{"formula": "AlN (aluminum nitride)", "case": "Ca_Al-Ge_Al, charge +1, spin 1/2, about C1 symmetry, nucleus: Ca with 5 N at 2.17 to 2.90 Å, part of the defect, 2.21 Å from the atom with the most spin", "xc": "DD-PBE0 on HSE06 geometries", "calcium-43 NQCC [MHz]": -3.43, "net spin within the atom's Voronoi cell [electrons]": 0.049}
{"formula": "monoclinic zirconia", "sg": "P21/c, monoclinic", "case": "Ca_Zr-N_O, charge +2, spin 1/2, on the O site with 3 Zr at a mean 2.09 Å, about C1 symmetry, nucleus: Ca with 6 O at 2.17 to 2.37 Å and 1 N at 2.94 Å, part of the defect, 2.94 Å from the atom with the most spin", "xc": "DD-PBE0 on HSE06 geometries", "calcium-43 NQCC [MHz]": -3.19, "net spin within the atom's Voronoi cell [electrons]": -0.001}